First-principles data

Crystal & Case & Method & Remark & QCC C_Q for In-115 [MHz] & Quadrupole asymmetry parameter η \\
\hline
amorphous InGaZnO$_4$ quenched at 270 K/ps & In atom (bonded to 5 O; to 6 O without the defect; 2.53 Å from the defect) at an O vacancy holding two H (charge 0; as two H on metals; the missing O was bonded to 2 In and 2 Ga; nearest metals Ga at 1.8 Å, In at 2.1 Å, Ga at 2.4 Å, In at 2.5 Å and In at 3.6 Å) & DFT (r2SCAN) & such values missed their lab check, which had only other elements; a learned potential made the glass & -167 & 0.24 \\